r2SCAN predicts that La2PdIn2 (C2/m) has an average Bader charge of La of 1.40 e, an average Bader charge of Pd of -1.21 e and an average Bader charge of In of -0.80 e. r2SCAN+U gives SrCuMg(PO4)2 (P-1, #2) an average Bader charge of Sr of 1.71 e, an average Bader charge of Cu of 1.29 e, an average Bader charge of Mg of 1.78 e, an average Bader charge of P of 3.87 e and an average Bader charge of O of -1.56 e. r2SCAN predicts that MoRh4Ir (Cmmm) has an average Bader charge of Mo of 1.14 e, an average Bader charge of Rh of -0.17 e and an average Bader charge of Ir of -0.47 e. r2SCAN gives the silver palladium fluoride AgPdF4 (C2/c, #15) an average Bader charge of Ag of 0.90 e, an average Bader charge of Pd of 1.57 e and an average Bader charge of F of -0.62 e. r2SCAN+rVV10 predicts that RhSbBr6 (C2, #5) has an average Bader charge of Rh of 0.73 e, an average Bader charge of Sb of 1.41 e and an average Bader charge of Br of -0.36 e. r2SCAN gives Mg3RhAu2Ga3 (P-62m) an average Bader charge of Mg of 1.61 e, an average Bader charge of Rh of -1.41 e, an average Bader charge of Au of -1.76 e and an average Bader charge of Ga of 0.03 e. r2SCAN+U gives the sodium manganese molybdenum fluoride NaMnMoF6 (P-31c, #163) an average Bader charge of Na of 0.92 e, an average Bader charge of Mn of 1.65 e, an average Bader charge of Mo of 2.16 e and an average Bader charge of F of -0.79 e. r2SCAN+rVV10 gives C14H14S2 (P2_1, #4) an average Bader charge of C of -0.05 e, an average Bader charge of H of 0.04 e and an average Bader charge of S of 0.04 e. r2SCAN predicts that ThP4O12 (P-1) has an average Bader charge of Th of 3.06 e, an average Bader charge of P of 3.90 e and an average Bader charge of O of -1.55 e. r2SCAN predicts that TbMoO4F (P2_1/c, #14) has an average Bader charge of Tb of 2.33 e, an average Bader charge of Mo of 2.77 e, an average Bader charge of O of -1.08 e and an average Bader charge of F of -0.80 e. r2SCAN gives the palladium phosphide PdP2 (C2/c, #15) an average Bader charge of Pd of 0.00 e and an average Bader charge of P of 0.00 e. r2SCAN+rVV10 gives the strontium palladium antimonide Sr2PdSb3 (Pmm2, #25) an average Bader charge of Sr of 1.43 e, an average Bader charge of Pd of -0.79 e and an average Bader charge of Sb of -0.69 e.